HISS predicts that S on C's site next to a vacancy of Si in 4H-SiC (space group P63mc) (on the hexagonal site of C and the quasi-cubic site of Si, net spin 2 μB at charge 0 and 1 μB at charge -1) (remark: the spin is unsure) has a mass-weighted displacement ΔQ between the charge states (0/-1) of 0.82 amu^½ Å and a largest displacement of an atom between the charge states (0/-1) of 0.08 Å.